DFT (PBEsol) run on monoclinic Sc2FeC2 (space group No. 12) finished: density of states within about 0.4 eV of the Fermi energy = 0.617 states/eV per atom, near-E_F spin polarization = 7.67 %, largest single-site spin moment (m_max) = 0.515 Bohr magnetons
r2SCAN meta-GGA run on orthorhombic Fe2Ni3Pt4 (space group No. 42) finished: density of states within about 0.4 eV of the Fermi energy = 0.648 states/eV per atom, near-E_F spin polarization = -50.85 %, largest single-site spin moment (m_max) = 3.282 Bohr magnetons
rev-vdW-DF2 run on Pd2AuSi4 (space group R-3m), (11-20) surface, 9.7 Å film finished: theoretical band-gap energy = 0.00 eV
GAM run on monoclinic Ta2NbW3C6 (space group No. 8), neutral vacancy on the tantalum sublattice (V(Ta)) (site 2 of 2), 24-atom supercell, elemental reference states (remark: doubtful: it includes the strain energy of another functional's geometry) finished: energy of formation = 5.38 eV
DFT (PBEsol) run on triclinic La13Zn2 (space group No. 2), substitutional gold impurity at the zinc site (Au(Zn)), 1 out of 4 finished: substitution energy = -0.96 eV
r2SCAN meta-GGA run on CsCl-type LaIn, neutral vacancy on the lanthanum sublattice (V(La)), 32-site supercell finished: avg. 1NN radial relaxation around the defect (+ outward, − inward) = -0.068 Å, maximum displacement of a host atom from its unrelaxed position = 0.121 Å
DFT (PBEsol) run on orthorhombic Rb2AuBi (space group No. 63), substitutional strontium impurity at the rubidium site (Sr(Rb)), 1 out of 16 finished: theoretical widest gap in the density of states around E_F = 0.690 eV, theoretical energy gap between occupied and unoccupied states = 0.000 eV
r2SCAN meta-GGA run on SnGe7 (space group C2/m), neutral Ge vacancy (site 5 of 5), 32-atom cell, Ge-rich (remark: doubtful: a label or description may not fit the structure that was computed) finished: energy of formation = 2.15 eV
r2SCAN+D4 run on CsRbMg2Bi2 (space group P4mm), neutral Bi vacancy (site 2 of 2), 48-atom cell (remark: doubtful: the moment doesn't fit the electron count, so bands are partly filled on this k-mesh) finished: net spin magnetic moment per cell = 0.500 Bohr magnetons, largest single-site spin moment (m_max) = 0.029 Bohr magnetons
r2SCAN meta-GGA run on rhombohedral RhCo5Ni (space group No. 160), (11-20) slab, 5.0-Å-thick slab finished: magnetic moment = 1.64 μ_B/atom
DFT (PBEsol) run on tetragonal TiMoCu (space group No. 129), substitutional zirconium impurity at the titanium site (Zr(Ti)), 1 out of 8 finished: density of states within about 0.4 eV of the Fermi energy = 0.576 states/eV per atom
DFT (PBEsol) run on rhombohedral Ba6PdAu2Ag (space group No. 146), neutral vacancy on the gold sublattice (V(Au)) (next to 1 Ag and 6 Ba), 30-atom supercell, elemental reference states finished: energy of formation = 1.30 eV
r2SCAN meta-GGA run on trigonal Ca3YAl8 (space group No. 156), neutral boron interstitial (B(i)), 36-site supercell finished: maximum displacement of a host atom from its unrelaxed position = 0.749 Å
HSE06 hybrid DFT run on tetragonal La3SnO2 (space group No. 139), neutral carbon interstitial (C(i)), 30-site supercell finished: density of states within about 0.4 eV of the Fermi energy = 0.239 states/eV per atom
HISS run on tetragonal CuAl5 (space group No. 123), (101) slab, 10.9-Å-thick slab finished: theoretical band-gap energy = 0.00 eV
mBEEF run on hexagonal Fe3As (space group No. 194), (10-10) slab, 13.0-Å-thick slab finished: magnetic moment = 1.92 μ_B/atom